Computed values

Within HSE06, an N atom (bonded to 1 H at 1.01 Å and 2 Si at 1.68 to 1.72 Å; 3.2 Å from the defect's centre; 5.0 Å into the amorphous Si3N4 from the other interface) at an N vacancy (charge +1; 4.2 Å into the amorphous Si3N4 from the interface) in a stack of Si(111)–Si3N4 interface (remark: one small model of the interface; atoms move off their sites) is found to have a q_IAO(N) in the ground state of -1.02 e.
Within HSE06, an N atom (bonded to 4 Si at 1.82 to 1.99 Å; 4.8 Å from the defect's centre; 3.6 Å into the amorphous Si3N4 from the interface at the metal face (0001) of Al0.25Ga0.75N) at an N vacancy (charge +3; 1.2 Å into the amorphous Si3N4 from the interface at the metal face (0001) of Al0.25Ga0.75N) in a stack of Si3N4 on the polar planes of Al0.25Ga0.75N (remark: one small model of the interface) is found to have a q_IAO(N) in the ground state of -1.00 e.